At the r2SCAN+rVV10 level, single K atom on free-standing monolayer 1H-WS2 with one S of the top layer substituted by O (as adsorbed, bottom-side approach) (remark: the spin state depends on the k-mesh) shows a Hirshfeld magnetic moment of K of 0.00 μB and a net spin moment of 1 μB.
According to r2SCAN+rVV10, single-atom K on a suspended graphene sheet with a 4N-substituted divacancy rim (at the saddle point for penetration through the sheet) (remark: the spin state depends on the k-mesh) has a Hirshfeld magnetic moment of K of 0.01 μB and a net spin moment of 1 μB.
At the r2SCAN+rVV10 level, single K atom on free-standing monolayer 1H-MoS2 with one S of the top layer substituted by O (adsorbed from above) (remark: the spin state depends on the k-mesh) shows a Hirshfeld magnetic moment of K of 0.00 μB and a net spin moment of 1 μB.